Calculations on the aqueous cleavage of the Si-O bond of Si(OSiH3)3-OSiH3 (a cluster model of SiO2) by HF with H3O⁺ (3 further explicit waters, etchant at 1 mol/L, its parts already together, associative path) with ωB97M-V/SMD//B3LYP-D4 (remark: this method missed its lab check) yield a ΔG of the reactant complex vs. separated reactants (25 °C) of 40.3 kJ mol⁻¹, a Gibbs free energy of the first transition state (Si-F bond formation and 2 H transfers) relative to the separated reactants at 25 °C of 74.0 kJ mol⁻¹, a relative Gibbs energy of intermediate 1 (adduct, 25 °C, separated reactants = 0) of 68.5 kJ mol⁻¹, a relative Gibbs energy of the adduct INT2 (25 °C, separated reactants as zero) of 56.7 kJ mol⁻¹ and a ΔG of the product complex vs. separated reactants (25 °C) of 27.7 kJ mol⁻¹.

With PBE0-D3(BJ)/SMD//B3LYP-D4, we obtain for the aqueous cleavage of the Si-O bond of SiF-O at a corner of the cage Si4O6, whose other corners bear H (a cluster model of SiO2) by HF (associative attack at 1 molar etchant, with 3 more water molecules included explicitly) (remark: this method missed its lab check) a ΔG of the reactant complex vs. separated reactants (25 °C) of 29.2 kJ mol⁻¹, a ΔG‡(TS1) vs. separated reactants (Si–F formation + H transfer, 25 °C) of 39.6 kJ mol⁻¹, a ΔG(separated reactants → intermediate adduct) at 25 °C of 7.2 kJ mol⁻¹, a relative Gibbs energy of TS2 (Si-O cleavage and H transfer, 25 °C, separated reactants = 0) of 6.7 kJ mol⁻¹ and a ΔG of the product complex vs. separated reactants (25 °C) of -56.4 kJ mol⁻¹.

With PBE0-D3(BJ)/SMD//B3LYP-D4, we obtain for hydrolytic cleavage of the silicon–oxygen bond of the SiO2 model compound Si(OH)2F-OSiH3 facilitated by aqueous NH3 (associative attack at 1 molar etchant, with 3 more water molecules included explicitly) (remark: this method missed its lab check) a ΔG of the reactant complex vs. separated reactants (25 °C) of 2.3 kJ mol⁻¹, a ΔG‡(TS1) vs. separated reactants (Si–O formation + H transfer, 25 °C) of 41.1 kJ mol⁻¹, a ΔG(separated reactants → intermediate adduct) at 25 °C of 8.9 kJ mol⁻¹, a free energy of the second transition state (Si–O bond breaking) relative to the isolated reactants at 25 °C of 42.7 kJ mol⁻¹ and a ΔG of the product complex vs. separated reactants (25 °C) of 3.9 kJ mol⁻¹.

Calculations on the aqueous oxidation of the Si-As bond of Si(OH)3-AsH2 (a cluster model of arsenic-doped silicon) by peracetic acid (1 M etchant, +3 explicit H2O, multi-step oxidation) with ωB97M-V/SMD//B3LYP-D4 (remark: this method missed its lab check) yield a ΔG of the reactant complex vs. separated reactants (25 °C) of 20.2 kJ mol⁻¹, a Gibbs energy of the first transition state relative to the separated reactants (As-O forms and O-O breaks, 25 °C) of 88.1 kJ/mol, a Gibbs energy of the first intermediate relative to the separated reactants (with the bond whole after the oxidant has split, 25 °C) of -247.4 kJ/mol, a ΔG_TS2 relative to the free reactants (Si-O bond forming, T = 25 °C) of -233.1 kJ mol⁻¹, a Gibbs energy of the second intermediate relative to the separated reactants (adduct after the oxidant has split, 25 °C) of -246.8 kJ/mol and a TS3 free energy vs. free reactants (Si-As bond rupture, 25 °C) of -245.3 kJ mol⁻¹.

Calculations on the aqueous oxidation of the Si-Ge bond of SiHF2-GeH3 (a cluster model of SiGe) by HO2⁻ (3 further explicit waters, etchant at 1 mol/L, multistep oxidation) with r2SCAN-D4/SMD//B3LYP-D4 (remark: this method missed its lab check) yield a ΔG of the reactant complex vs. separated reactants (25 °C) of 22.7 kJ mol⁻¹, a ΔG(separated reactants → intermediate adduct) at 25 °C of -54.3 kJ mol⁻¹, a Gibbs energy at 25 °C of the 2nd TS (forming bond Ge–O, breaking bonds Si–Ge and O–O, one hydrogen transfer) minus that of the separated reactants of -52.9 kJ mol⁻¹ and a ΔG of the product complex vs. separated reactants (25 °C) of -508.8 kJ mol⁻¹.

With ωB97M-V/C-PCM//B3LYP-D4, we obtain for splitting of Si(CH3)2(OH)–CH3 (a cluster mimicking low-k organosilica) at the Si–C bond by HF under aqueous conditions (3 additional explicit water molecules, 1 M etchant, dissociative pathway) (remark: this method missed its lab check) a ΔG of the reactant complex vs. separated reactants (25 °C) of 21.6 kJ mol⁻¹, a Gibbs energy of the first transition state relative to the separated reactants (Si-C breaks and H transfer, 25 °C) of 167.3 kJ/mol, a G(intermediate) − G(separated reactants) at 25 °C (bond cleaved, no new bond in its place) of 122.9 kJ mol⁻¹, a ΔG_TS2 relative to the free reactants (Si-F bond forming, T = 25 °C) of 152.3 kJ mol⁻¹ and a ΔG of the product complex vs. separated reactants (25 °C) of -102.4 kJ mol⁻¹.

Calculations on splitting of Si(CH3)3–OH (a cluster mimicking low-k organosilica) at the Si–O bond by H3PO4 under aqueous conditions (extra explicit H2O: 3, etchant: 1 mol/L, pathway: direct, no adduct) with ωB97M-V/SMD//B3LYP-D4 (remark: this method missed its lab check) yield a ΔG of the reactant complex vs. separated reactants (25 °C) of 23.1 kJ mol⁻¹ and a ΔG of the product complex vs. separated reactants (25 °C) of 3.4 kJ mol⁻¹.

With ωB97M-V/C-PCM//B3LYP-D4, we obtain for the aqueous oxidation of the Si-Si bond of Si(SiH3)F2-SiH3 (a cluster model of silicon) by HOCl (3 further explicit waters, etchant at 1 mol/L, multistep oxidation) (remark: this method missed its lab check) a ΔG of the reactant complex vs. separated reactants (25 °C) of 20.7 kJ mol⁻¹, a ΔG(separated reactants → intermediate adduct) at 25 °C of 47.1 kJ mol⁻¹, a Gibbs energy of the second transition state relative to the separated reactants (Si-O forms, Si-Si breaks and O-Cl breaks, 25 °C) of 77.6 kJ/mol and a ΔG of the product complex vs. separated reactants (25 °C) of -456.4 kJ mol⁻¹.

Calculations on the reaction of the Cl⁻ anion with Hf(OH)3–OHf(OH)3 (model compound for HfO2) that cleaves the Hf–O linkage in water (3 additional explicit water molecules, 1 M etchant, pathway in which the metal first binds the incoming group) with PBE0-D3(BJ)/SMD//B3LYP-D4 (remark: this method missed its lab check; includes the metal's uptake of water; the metal may hold too few waters; forms with a further bridge, which can be much lower, were left out) yield a ΔG of the reactant complex vs. separated reactants (25 °C) of -62.8 kJ mol⁻¹, a Gibbs free energy of the first transition state (Hf-Cl bond formation) relative to the separated reactants at 25 °C of -35.4 kJ mol⁻¹, a Gibbs free energy change from the separated reactants to the bond-intact intermediate bearing a new non-water ligand on the metal center at 25 °C of -76.8 kJ mol⁻¹, a free energy of the second transition state (Hf–O bond breaking) relative to the isolated reactants at 25 °C of -20.3 kJ mol⁻¹ and a ΔG of the product complex vs. separated reactants (25 °C) of -30.6 kJ mol⁻¹.

Calculations on the aqueous cleavage of the Si-C bond of Si(OH)3-CH=CH2 (a cluster model of a low-k film, as made or after a plasma) by water (+3 explicit H2O, pure H2O, direct, no adduct) with r2SCAN-D4/SMD//B3LYP-D4 (remark: this method missed its lab check) yield a ΔG of the reactant complex vs. separated reactants (25 °C) of 8.8 kJ mol⁻¹, a Gibbs energy of the transition state relative to the separated reactants (Si-O forms, Si-C breaks and 4 H transfers, 25 °C) of 141.1 kJ/mol and a ΔG of the product complex vs. separated reactants (25 °C) of -82.3 kJ mol⁻¹.

Calculations on the aqueous cleavage of the Si-O bond of SiF3-OSO2OH (a cluster model of SiO2 in sulfuric acid) by HF2⁻ (associative attack at 1 molar etchant, with 3 more water molecules included explicitly) with PBE0-D3(BJ)/SMD//B3LYP-D4 (remark: this method missed its lab check) yield a ΔG of the reactant complex vs. separated reactants (25 °C) of -67.8 kJ mol⁻¹, a relative Gibbs energy of intermediate 1 (adduct, 25 °C, separated reactants = 0) of -112.4 kJ mol⁻¹, a ΔG_TS2 relative to the free reactants (Si-O bond forming, T = 25 °C) of -89.4 kJ mol⁻¹, a relative Gibbs energy of the adduct INT2 (25 °C, separated reactants as zero) of -106.2 kJ mol⁻¹, a Gibbs energy ΔG at 25 °C of the third TS referenced to the separated reactants (Si–O bond rupture accompanied by 2 hydrogen transfers) of -93.6 kJ mol⁻¹ and a ΔG of the product complex vs. separated reactants (25 °C) of -137.1 kJ mol⁻¹.

Calculations on Ge–Ge oxidation in Ge(GeH3)3–GeH3 (Ge cluster model) by HO2⁻(aq) (1 M etchant, +3 explicit H2O, multi-step oxidation) with r2SCAN-D4/SMD//B3LYP-D4 (remark: this method missed its lab check) yield a ΔG of the reactant complex vs. separated reactants (25 °C) of 16.8 kJ mol⁻¹, a G(intermediate) − G(separated reactants) at 25 °C (bond cleaved, no new bond in its place) of 67.6 kJ mol⁻¹, a Gibbs energy of the second transition state relative to the separated reactants (Ge-O forms and O-O breaks, 25 °C) of 79.3 kJ/mol and a ΔG of the product complex vs. separated reactants (25 °C) of -310.2 kJ mol⁻¹.